According to r²SCAN+rVV10, a RhPdZnGa(110) slab (P4mm, No. 99) (10.7 Å thin film) has a DOS near EF (about ±0.2 eV) of 0.305 states/eV per atom. According to vdW-DF2, BaZn2Al5 (Immm, No. 71) has a DOS near EF (about ±0.2 eV) of 0.283 states/eV per atom. At the WC level, a (110)-oriented film of Hf2Au3Cu (thickness ~7 Å, Pd replacing the outermost Au atoms) shows a DOS near EF (about ±0.2 eV) of 0.584 states/eV per atom. According to r2SCAN, a SrCu2AsSb(100) slab (P4/nmm, No. 129) (4.4 Å thin film) has a DOS near EF (about ±0.2 eV) of 0.432 states/eV per atom. According to r2SCAN, a HfZrAg(100) slab (P4/nmm, No. 129) (4.6 Å thin film) has a DOS near EF (about ±0.2 eV) of 1.220 states/eV per atom. At the HSEsol level, the (100) surface of La6AgGa (I4/mmm) (5.3 Å film) shows a DOS near EF (about ±0.2 eV) of 0.922 states/eV per atom. At the LDA level, a RuRh3(10-10) slab (P63/mmc, No. 194) (9.3 Å thin film) (remark: doubtful) shows a DOS near EF (about ±0.2 eV) of 1.740 states/eV per atom. At the HSE06 level, an IrCu3(11-20) slab (R-3m, No. 166) (7.8 Å thin film) (remark: doubtful) shows a DOS near EF (about ±0.2 eV) of 0.378 states/eV per atom. According to BEEF-vdW, HfTi3Bi2P2 (P3m1, No. 156) has a DOS near EF (about ±0.2 eV) of 0.396 states/eV per atom. According to r2SCAN, LaTa2Ru3 (P4/mmm, No. 123) has a DOS near EF (about ±0.2 eV) of 0.634 states/eV per atom. At the PBEsol level, a Nb8W2Mo(100) slab (C2/m, No. 12) (11.5 Å thin film) shows a DOS near EF (about ±0.2 eV) of 1.015 states/eV per atom. According to OFR2, CuZnTe2 (P3m1, No. 156) has a DOS near EF (about ±0.2 eV) of 0.504 states/eV per atom and a Fermi velocity averaged over the Fermi surface of 4.529 10⁵ m/s. At the PBEsol level, a Ba2TaO4(001) slab (I4/mmm, No. 139) (19.9 Å thin film) shows a DOS near EF (about ±0.2 eV) of 0.349 states/eV per atom. According to PBEsol, a Ce2Br5(001) slab (P21/m, No. 11) (13.4 Å thin film) has a DOS near EF (about ±0.2 eV) of 1.821 states/eV per atom and a largest atomic spin magnetic moment of 1.230 μ_B. At the r2SCAN level, the (10-11) surface of Fe4Co3 (R-3m) (10.1 Å film) shows a DOS near EF (about ±0.2 eV) of 0.421 states/eV per atom, a spin polarisation near the Fermi level of -30.98 % and a largest atomic spin magnetic moment of 3.209 μ_B. According to rev-vdW-DF2, a V2TaNb2C5(110) slab (C2/m, No. 12) (11.6 Å thin film) has a DOS near EF (about ±0.2 eV) of 0.437 states/eV per atom. According to HSE06, a (11-20)-oriented film of Ni2CuIn2 (around 8 Å in thickness, indices relative to the ordered structure's axes) has a DOS near EF (about ±0.2 eV) of 0.447 states/eV per atom. According to PBEsol, Nb3V3Pt2 (R32) has a DOS near EF (about ±0.2 eV) of 1.434 states/eV per atom, a G_Hill of 91.74 GPa, a Hill Young's modulus EH of 242.5 GPa, an elastic constant C11 of 344.8 GPa, an elastic constant C12 of 159.6 GPa and an elastic constant C13 of 179.3 GPa. At the LDA level, a ZrCuGa(11-20) slab (P-6m2, No. 187) (8.3 Å thin film) (remark: doubtful: the cells may differ in a second way, such as a distortion that only some of them made, so their differences needn't come from the stated change) shows a DOS near EF (about ±0.2 eV) of 0.858 states/eV per atom. According to PBEsol, GeP (R3m) has a DOS near EF (about ±0.2 eV) of 0.053 states/eV per atom. At the HSE06 level, a TiMoSi(001) slab (Pnma, No. 62) (4.0 Å thin film) shows a DOS near EF (about ±0.2 eV) of 0.647 states/eV per atom. At the BEEF-vdW level, a Mg5Sb(100) slab (Cmmm, No. 65) (8.9 Å thin film) (remark: doubtful: the k-mesh, or the interpolation on it, may be too coarse) shows a DOS near EF (about ±0.2 eV) of 0.431 states/eV per atom. At the BEEF-vdW level, an YFeSi(100) slab (P4/nmm, No. 129) (12.0 Å thin film) shows a DOS near EF (about ±0.2 eV) of 0.871 states/eV per atom, a spin polarisation near the Fermi level of -33.27 % and a largest atomic spin magnetic moment of 1.530 μ_B. According to vdW-DF3-opt2, Ru2NiCu (P4/mmm, No. 123) has a DOS near EF (about ±0.2 eV) of 1.150 states/eV per atom and a Fermi velocity averaged over the Fermi surface of 3.240 10⁵ m/s. At the r2SCAN level, an Au2PdSn(100) slab (I-4m2, No. 119) (4.1 Å thin film) (remark: doubtful) shows a DOS near EF (about ±0.2 eV) of 0.339 states/eV per atom. According to PBEsol, the (10-10) surface of ScPdGa (P-62m) (6.3 Å film) has a DOS near EF (about ±0.2 eV) of 1.007 states/eV per atom. At the r2SCAN level, a Fe5Co3(100) slab (I4/mmm, No. 139) (9.9 Å thin film) shows a DOS near EF (about ±0.2 eV) of 0.489 states/eV per atom and a largest atomic spin magnetic moment of 3.107 μ_B. According to r²SCAN+rVV10, a Ti2Ru3Ni2Al3(100) slab (C2/m, No. 12) (11.9 Å thin film) has a DOS near EF (about ±0.2 eV) of 0.591 states/eV per atom. At the optB88-vdW level, the (100) surface of MgZrAg (P4/nmm) (11.5 Å film) shows a DOS near EF (about ±0.2 eV) of 0.716 states/eV per atom. At the PBEsol level, La2YNi2B2N3 (I4/mmm, No. 139) shows a DOS near EF (about ±0.2 eV) of 0.423 states/eV per atom, a G_Hill of 77.46 GPa, a Hill Young's modulus EH of 201.4 GPa, an elastic constant C11 of 252.3 GPa, an elastic constant C12 of 110.6 GPa and an elastic constant C13 of 136.8 GPa. At the r2SCAN level, CuInSn (R-3m, No. 166) shows a DOS near EF (about ±0.2 eV) of 0.354 states/eV per atom. At the PBEsol level, a (100)-oriented film of Ta4Mo (film thickness ~11 Å, {210}-oriented with respect to the parent cubic axes) shows a DOS near EF (about ±0.2 eV) of 1.034 states/eV per atom.